When P₂TeY₄ (R3̄m, no. 166) is calculated with r2SCAN+rVV10, the average Bader charge of Y is 1.40 e, the average Bader charge of P is -2.11 e and the average Bader charge of Te is -1.39 e.

When PtSbV₆ (Pm3̄, no. 200) is calculated with r²SCAN, the Curie–Weiss θ is -3.9 K.

When ScCo (Pm-3m) is calculated with r²SCAN, the E_f is -0.29 eV per atom.

When FeNi (C2/m, no. 12) is calculated with r²SCAN, the color coordinate L* is 83, the colour parameter a* is 1, the CIELAB b* is 3 and the C* is 3.